Simulation summary

r2SCAN+U+rVV10 gives CaMn5Br12 [C2/m, No. 12] a me* of 1.70 m_0. r2SCAN+U+rVV10 predicts that MnAl2I8 [C2/m, No. 12] has a me* of 0.92 m_0. r2SCAN+rVV10 predicts that Tl2Ce2TiS6 [C2/m, No. 12] has a me* of 3.30 m_0. r2SCAN predicts that K5PuO6 [C2/m] has a me* of 32.00 m_0. r2SCAN gives Na3CeU2N6 [C2/m, No. 12] a me* of 12.00 m_0. r2SCAN gives HgGa2SeS3 [P1] a me* of 0.21 m_0. r2SCAN+rVV10 gives FrNa2NbSe4 [I-42m] a me* of 1.10 m_0. r2SCAN+rVV10 predicts that RbNbCl6 [C2/c] has a me* of 3.80 m_0. HSE06 with spin–orbit coupling gives Cu3AsO4 [I-42m, No. 121] a me* of 0.31 m_0. r2SCAN+rVV10 gives In2SeS2 [P-3m1, No. 164] a me* of 0.26 m_0. r2SCAN+U gives CaMg14NiO16 [Pmmm] a me* of 44.00 m_0. r2SCAN+rVV10 predicts that Cs4K2SbAs [P-6m2, No. 187] has a me* of 0.22 m_0. r2SCAN+rVV10 predicts that C3H3NO2S2 [P21/c, No. 14] has a me* of 8.20 m_0. r2SCAN+U predicts that MgNi2O4 [P-1, No. 2] has a me* of 4.50 m_0. r2SCAN+rVV10 predicts that K2ReBr2Cl4 [C2/m, No. 12] has a me* of 2.50 m_0. r2SCAN+U+rVV10 gives TlSr2MnCl8 [P2/m] a me* of 22.00 m_0.